DFT results

ordered Zr₀.₂₅Hf₀.₅Ti₀.₂₅S₂ in C222, orthorhombic (+1% uniaxial deformation along [001]) was studied in DFT (LDA), where its energy relative to the unstrained cell equals 0.614 meV/atom and its uniaxial stress, positive in tension equals 0.957 GPa.